Simulation summary

Formula	Symmetry	Method	√⟨u_c²⟩ of Mg at 298 K [Å]	rms thermal displacement of Mg atoms normal to the c axis at 298 K [Å]	√⟨u_c²⟩ of In at 298 K [Å]	rms thermal displacement of In atoms normal to the c axis at 298 K [Å]	√⟨u_c²⟩ of Hf at 298 K [Å]	rms thermal displacement of Hf atoms normal to the c axis at 298 K [Å]
MgIn2HfO6	R3	r2SCAN	0.078	0.072	0.069	0.063	0.063	0.061